Nb₄N₃ (space group I4/mmm), vanadium interstitial defect
functional: optB86b-vdW on r2SCAN geometries
remark: not checked against measurements
solution energy of V relative to bulk V: 4.93 eV

Ir(acac)(CO)₂* → Ir(CO)₂* + acac* on Ir(111)/CO (5.6 CO per nm²), 1.61 nm² cell, acac: acetylacetonate
functional: r2SCAN+rVV10//rev-vdW-DF2
remark: the same calculation in rev-vdW-DF2 missed its lab check on clean surfaces' barriers; DFT didn't follow the whole path
E_a from the adsorbed reactant: 0.95 eV
transition-state energy referenced to the vapor-phase reactant: -1.73 eV

an O vacancy near the interface of amorphous SiO2 on amorphous InGaZnO4, 0.1 Å into the amorphous SiO2 from interface 2
functional: TASK
remark: one site in one model; shallow levels aren't counted; a nearby site is lower; a lower state of another sort isn't counted
stable charge state at the VBM of amorphous InGaZnO₄: 2 e
stable defect charge for the Fermi level at the bottom of the conduction band of amorphous InGaZnO₄: 0.00 e

β-Si₃N₄(0001) with 6.0 NH₂/nm² and 6.0 NH/nm², band of the antisymmetric Si-N stretch of N bonded to Hf and two Si (one mode per cell) at the reacting site before the step N-HfCl3* + N2H4 → N-HfCl2(NHNH2)* + HCl (earlier: HfCl4 binds at N-H and loses Cl as HCl), 1.5 nm² surface cell
functional: DFT (PBEsol)
mean bond distance of the stretching bonds: 1.708 Å

amorphous Ga-Zn-O with Ga:Zn = 2:1, Zn atom (bonded to 4 O; 3.02 Å from the defect) at an O vacancy holding two H (charge 0; as two H on metals; the missing O was bonded to 2 Ga and 2 Zn; nearest metals Zn at 1.7 Å, Ga at 2.0 Å, Ga at 2.2 Å, Zn at 2.4 Å and Zn at 3.5 Å)
functional: DFT (r2SCAN)
remark: such values missed their lab check; a learned potential made the glass
⁶⁷Zn C_Q: 31.6 MHz
quadrupole asymmetry parameter η: 0.61

the reaction CH2CH* → CH2C* + H* on Al-terminated NiAl(100)
functional: optB88-vdW//rev-vdW-DF2
remark: not checked against measurements
reaction energy at infinite separation of the adsorbed species: 0.20 eV

amorphous Ga-Zn-O with Ga:Zn = 1:5, O atom (of a hydroxyl; neighbours Zn at 2.01 Å (which has 4 O), Zn at 2.04 Å (4 O), Zn at 2.11 Å (4 O); H at 0.992 Å; 0.99 Å from the defect) at interstitial H (charge -1; as a hydroxyl; nearest metals Zn at 2.4 Å, Ga at 2.4 Å, Zn at 2.5 Å, Zn at 2.7 Å and Zn at 2.7 Å)
functional: LAK ΔSCF on r2SCAN geometries
remark: a learned potential made the glass; metals trap two of the electrons, and in HSE06 such forms are almost never as stable as charge +1; includes a lasting rearrangement of the glass; without the cell's charged background, about 0.2 eV higher per unit of positive charge
O 1s XPS binding energy shift vs. the mean over O atoms in the defect-free film: 0.76 eV

amorphous In-Ga-O with In:Ga = 1:5, Ga atom (bonded to 5 O; 3.98 Å from the defect) at interstitial H (charge +1; as a hydroxyl; nearest metals Ga at 2.4 Å, Ga at 2.5 Å, Ga at 2.9 Å, In at 3.0 Å and Ga at 3.1 Å)
functional: DFT (r2SCAN)
remark: not checked against measurements; a learned potential made the glass; includes a lasting rearrangement of the glass; without the cell's charged background, about 0.2 eV higher per unit of positive charge; with the core hole its sign may differ
ΔE_B(Ga 1s, initial state) with respect to the pristine-film Ga average: -0.04 eV
change in the atom's initial-state Ga 1s binding energy on introducing the defect: -0.01 eV

added nitrogen atom in amorphous Ru₇₀Ta₃₀, in one cell, at the most stable site, with nearby atoms Ru 2.03, Ta 2.06, Ta 2.07, Ta 2.17, Ru 2.24 Å away, without zero-point energy
functional: PBEsol on rescaled r2SCAN geometries
remark: not checked against measurements; a learned potential made the glass
E_sol (most stable site, per atom, vs. N₂ gas): -1.68 eV

α-cristobalite SiO₂(101) slab with 4.9 single Si–OH groups per square nanometer of surface, reaction O-BH2* + NH3 → O-BH(NH2)* + H2 (co-reactant's ligand exchange; following O-H* + BH3 → O-BH2* + H2; the grafted B is bonded to one O of the surface), cell area 1.63 nm²
functional: HSE06-D3(BJ)//r2SCAN+rVV10 with a ωB97M-V cluster correction
remark: r2SCAN+rVV10 missed its lab check on barriers
ΔE‡ relative to the adsorbed reactants: 1.29 eV
E(TS) − E(separated reactants): -0.01 eV
reverse activation energy relative to the adsorbed products: 1.33 eV

single Br atom adsorbed on a suspended 2H-MoSe₂ monolayer
functional: hybrid DFT (HSE06)
remark: such values missed their lab check
acceptor ionization energy (0/-1): 1.05 eV
(0/-1) defect level below the bottom of the conduction band: 0.92 eV
CTL (0/-1) w.r.t. vacuum: -4.67 eV

the aqueous cleavage of the Si-C bond of Si(OH)3-CH2F (a cluster model of a low-k film, as made or after a plasma) by HF, 3 further explicit waters, etchant at 1 mol/L, associative path
functional: ωB97M-V/SMD//B3LYP-D4
remark: this method missed its lab check; the change with temperature is unreliable
ΔG‡ at 80 °C (maximum rise in G from the reactants or any prior minimum): 158.5 kJ/mol
log10 of the per-bond transition state theory rate in s⁻¹ at 80 °C in 1 M etchant: -10.6

scandium mononitride (ScN) (space group Fm-3m), cleavage fracture on (211) planes, both surfaces Sc–N terminated, initial interplanar distance 0.92 Å at the cleavage plane
functional: DFT (r2SCAN)
remark: on a k-mesh that may miss the band edges
calculated band-gap energy at an unrelaxed cleavage opening of 1.05 Å: 0.01 eV
calculated band-gap energy at an unrelaxed cleavage opening of 1.4 Å: 0.10 eV
calculated band-gap energy at an unrelaxed cleavage opening of 1.9 Å: 0.00 eV
calculated band-gap energy at an unrelaxed cleavage opening of 2.6 Å: 0.00 eV
calculated band-gap energy at an unrelaxed cleavage opening of 3.6 Å: 0.00 eV

monoclinic hafnia, Nb–Si complex (Nb_Hf–Si_Hf), charge -2, spin 1/2, about C1 symmetry, nucleus: Hf with 7 O at 2.04 to 2.23 Å, 5.21 Å from the atom with the most spin
functional: hybrid DFT (HSE06)
remark: hardly checked against measurements for such a metal; may be spin-contaminated; the isotropic part lacks core polarization
Hf-177 isotropic HFCC: -14.7 MHz
dipolar ¹⁷⁷Hf hyperfine coupling constant T (A∥ = a_iso + 2T): -0.93 MHz

amorphous In-Zn-O with In:Zn = 5:1, O atom (bonded to 3 In and 1 Zn; 3.49 Å from the defect) at interstitial H (charge -1; as H on metal; nearest metals In at 1.8 Å, In at 1.9 Å, In at 3.0 Å, In at 3.5 Å and Zn at 3.6 Å)
functional: DFT (r2SCAN)
remark: not checked against measurements; a learned potential made the glass; usually not the lowest form at this charge; without the cell's charged background, about 0.2 eV higher per unit of positive charge; with the core hole its sign may differ
ΔE_B(O 1s, initial state) with respect to the pristine-film O average: 0.02 eV
change in the atom's initial-state O 1s binding energy on introducing the defect: -0.17 eV

germanium (Ge), Bi–C complex (Bi_Ge–C_Ge), at the measured lattice, charge 0, spin 1/2, about C3v symmetry, nucleus: Ge with 4 Ge at 2.45 to 2.46 Å, 5.88 Å from the atom with the most spin, mean of 3 alike
functional: DD-PBE0 on HSE06 geometries
remark: the isotropic part lacks core polarization
a_iso(⁷³Ge): -9.46 MHz
⁷³Ge anisotropic hf coupling A_aniso (A∥ = A_iso + 2A_aniso): -0.35 MHz

the gas-phase protolysis RuF5 + HN(CH3)2 → Ru(N(CH3)2)F4 + HF
functional: PBE0-D3(BJ)//ωB97X-D3(BJ)
remark: the same calculation in ωB97M-V missed its lab check on activation energies; spin-contaminated
activation enthalpy ΔH‡ at 298 K for the doublet pathway from isolated reactants: -57.5 kJ/mol

cubic Y2O3 (space group Ia-3), Si on Y's site next to a vacancy of O, charge 0, spin 1/2, on the Y site with 6 O at a mean 2.28 Å, about C1 symmetry, nucleus: Si with 2 O at 1.68 to 1.69 Å, part of the defect and with the most spin
functional: DD-PBE0 on HSE06 geometries
remark: this charge is never the stable one
integrated spin magnetization in the atom's Voronoi volume: 0.423 electrons

SrO-terminated tetragonal SrTiO₃(001), initially bare, with 9.9 O per nm² each replaced by 2 F, 1.21 nm² supercell
functional: r2SCAN+rVV10
remark: a rebuilt layer, which a real surface needn't reach; from a provisional projection
ICOHP(F-Sr), mean for added F bonded to 3 Sr: -0.90 eV
ICOBI-derived mean bond order of F–Sr bonds formed by added F having 3 Sr in the first coordination shell: 0.10

Ru₅₄Si₃₆O₁₀ in the amorphous state, melt-and-quench method
functional: DFT (PBEsol)
remark: its elements have begun to separate, so it may depend on the cell's size; a learned potential made the glass
mass density ρ: 8.38 g cm⁻³

clean TiN(100), surface Ti atom (bonded to 5 N, and to C of the adsorbate; level with the adsorbate-free surface's top heavy atom) beside the adsorbed product of the step CoCp(CO)2 → Co(C5H5)(CO)* + CO*, θ = 0.86 nm⁻²
functional: PBEsol ΔSCF on r2SCAN+rVV10 geometries
remark: its lab check passed, but had no case like this; the product may have lower forms
Ti 2p3/2 CLS relative to the substrate component: -0.06 eV

amorphous Ga-Zn-O with Ga:Zn = 5:1, Ga atom (bonded to 6 O; 3.70 Å from the defect) at an O vacancy with one H 2.0 Å away (charge -1; as H on metal; the missing O was bonded to 3 Ga; the metals nearest to the vacant site are Ga at 1.2 Å, Ga at 1.5 Å, Ga at 2.9 Å, Ga at 3.3 Å and Ga at 3.5 Å)
functional: DFT (r2SCAN)
remark: not checked against measurements; a learned potential made the glass; metals trap two of the electrons; includes a lasting rearrangement of the glass; without the cell's charged background, about 0.2 eV higher per unit of positive charge; with the core hole its sign may differ
ΔE_B(Ga 1s, initial state) with respect to the pristine-film Ga average: 0.06 eV
change in the atom's initial-state Ga 1s binding energy on introducing the defect: -0.21 eV

4H-silicon carbide (space group P6₃mc), B–Mg complex (B_C–Mg_Si), on the quasi-cubic site of C and the quasi-cubic site of Si, net spin 1 μB at charge +2 and 2 μB at charge +1
functional: HISS + one-dimensional multiphonon theory with HSE06 coupling
remark: it has rearranged away from the named sites; one charge is never the lowest (negative U); the same atoms are lower as another defect; from an extrapolated curve; other routes probably dominate; such values missed their lab check badly, and real capture can be far faster
direct non-radiative multiphonon capture cross-section for electrons at 300 K, defect initially in charge state +2: 4.7e-22 cm²
σ_p (direct multiphonon, 300 K, q = +1): 2.7e-24 cm²

SnO₂(110) (rutile), hydroxylated, with 4.7 terminal OH/nm² and 4.7 bridging OH/nm², surface Sn atom (bonded to 5 O, and to O of the adsorbate; 1.9 Å below the adsorbate-free surface's top heavy atom) beside the adsorbed product of the step OH* + HCOOH → O2CH* + H2O, θ = 0.78 nm⁻²
functional: PBEsol ΔSCF on r2SCAN+rVV10 geometries
remark: its lab check passed, but had no case like this; the product may have lower forms
Sn 3d5/2 CLS relative to the substrate component: 0.27 eV

amorphous 2:1:3 indium-gallium-zinc oxide, O atom (bonded to 2 In and 2 Zn; 3.67 Å from the defect) at interstitial H (charge -1; as H on metal; nearest metals Ga at 1.6 Å, In at 1.9 Å, Zn at 2.7 Å, Zn at 3.0 Å and Ga at 3.2 Å)
functional: HSE06 on r2SCAN geometries
remark: such values missed their lab check; a learned potential made the glass; usually not the lowest form at this charge
¹⁷O quadrupolar coupling constant C_Q: -2.40 MHz

rhombohedral perovskite LAO, diffusion of the Cl_O-V_O complex, path: the lowest for long-range travel, charge +3
functional: DFT (PBEsol)
remark: rough, as the host's stress is far from linear; the pair may not be bound; a rival form or path lies close; an unconfirmed saddle; not checked against measurements
lowest principal component of the activation elastic dipole tensor, transition state minus the orientation average of the ground state (positive if the crystal expands): -8.8 eV
intermediate principal value of the saddle-point elastic dipole tensor relative to the orientation-averaged ground state (positive = expansive): 5.9 eV
max. principal value of the migration dipole tensor, transition state minus orientational average of the ground state (> 0 for expansion): 11.1 eV

the reaction Rh(CH2CHCHCH2)(Cp)* + H* → Rh(CH2CHCHCH2)* + CpH* on Rh(111) precovered with 12.7 H per nm², 1.57 nm² cell
functional: harmonic transition-state theory on r2SCAN+rVV10//rev-vdW-DF2
remark: the same calculation in rev-vdW-DF2 missed its lab check on clean surfaces' barriers; an adsorbate's ring lies on the surface, and has nearly left its metal; an adsorbed state may be short-lived; the barrier may be too low, as DFT didn't follow the whole path; the slab's lower magnetic state isn't used; may be too fast, as any rise to the separated fragments isn't counted
log10 of the forward rate constant in site⁻¹ s⁻¹ at 200 °C and unit coverages: 4.8
log10 of the forward rate constant in site⁻¹ s⁻¹ at 300 °C and unit coverages: 6.3
log10 of the forward rate constant in site⁻¹ s⁻¹ at 400 °C and unit coverages: 7.3

silicon-rich hydrogenated amorphous silicon nitride (SiN:H) with 13% H (modelled as Si52N56H16), reaction Si-N + HCl → Si-Cl + H-N of one molecule with one Si-N bond, at one 1.75 Å bond picked as typical, with the attacked Si bonded to 1 H and 3 N, and the leaving N to 3 Si at angles of 108° and 133° to the bond
functional: r2SCAN+rVV10
remark: the glass is a bond-switching model
zero-point shift in the energy of the molecular precursor state at the bond (free gas and empty glass as reference): 0.08 eV
ZPE(products) − ZPE(free reactant molecule) − ZPE(empty glass): 0.16 eV

amorphous Al₂O₃ capped with amorphous ZrO₂, O vacancy (charge 0; 0.1 Å into the amorphous Al2O3 from the interface; nearest its centre are Al at 1.7 Å, Zr at 2.1 Å and Zr at 2.2 Å) in a stack
functional: PBEsol on HSE06 geometries
remark: atoms' shifts narrowly missed their lab check; one small model of the interface
initial-state contribution to the defect-induced Al 2p binding-energy shift of an atom 1.7 Å from the defect's center: -0.32 eV
initial-state contribution to the defect-induced Zr 3d binding-energy shift of an atom 2.1 Å from the defect's center: -0.10 eV
initial-state contribution to the defect-induced Zr 3d binding-energy shift of an atom 2.2 Å from the defect's center: 0.02 eV
initial-state contribution to the defect-induced O 1s binding-energy shift of an atom 2.3 Å from the defect's center: 0.18 eV
initial-state contribution to the defect-induced O 1s binding-energy shift of an atom 2.8 Å from the defect's center: 0.07 eV
initial-state contribution to the defect-induced O 1s binding-energy shift ΔE_B of an individual atom 2.9 Å from the defect center (algebraically lower of 2 distinct shifts at that distance): -0.25 eV

reaction Mo(CH2CHCH2)Cp(CO)2* + H* → Mo(CH2CHCH2)(CO)2* + CpH* on Mo(110) precovered with 11.4 H per nm², supercell area of 1.75 nm²
functional: rev-vdW-DF2
remark: this method missed its lab check on clean surfaces' barriers; an adsorbed state may be short-lived; the barrier may be too high, as the path starts above the reactants' lowest state; only an estimate, as no saddle converged
activation energy relative to the separately adsorbed reactants: 3.03 eV

aluminum nitride (AlN), Y–Y complex (Y_Al–Y_Al), charge -1, spin 1/2, about Cs symmetry, nucleus: Al with 4 N at 1.87 to 1.90 Å, 5.33 Å from the atom with the most spin
functional: r2SCAN on HSE06 geometries
quadrupole coupling constant C_Q(²⁷Al): 2.34 MHz
integrated spin magnetization in the atom's Voronoi volume: 0.010 electrons

reactant complex of the gas-phase silylation Co(tmeda)Cl2 + SiHCl3 → Co(SiCl3)(tmeda)Cl + HCl, quartet; tmeda: tetramethylethylenediamine
functional: ωB97X-D3(BJ)
r(H–Cl) for the bond made in the reaction: 2.96 Å
MBO(H–Cl) for the bond formed during the reaction: 0.00